| Formula | System | Functional | Remark | Result |
|---|---|---|---|---|
| SiO<sub>2</sub>(0001) (α-quartz, bare, siloxane termination) | reaction SiH2(NEt2)2 → SiH2(NEt2)* + NEt2* (dissociative adsorption), 1.44 nm² cell | rev-vdW-DF2//r2SCAN+rVV10 | r2SCAN+rVV10 missed its lab check on barriers; another bond may react more easily; may be largely strain; the saddle may be that of another motion | activation energy of the backward reaction -0.01 eV |
| mono-H-terminated Ge(111), one H per top-layer Ge | etch step (*Ge)2GeI2 + I2(g) → (*Ge)GeI3 + *GeI (I2 breaking the Ge-Ge back bond; once the site has reacted with 1 HI), 1.25 nm² cell | rev-vdW-DF2//r2SCAN+rVV10 | r2SCAN+rVV10 missed its lab check on barriers; a ligand bridges two atoms, which the equation doesn't show; a lower path may exist; other bonds change too | reverse activation barrier, E<sub>a</sub>,rev 0.54 eV |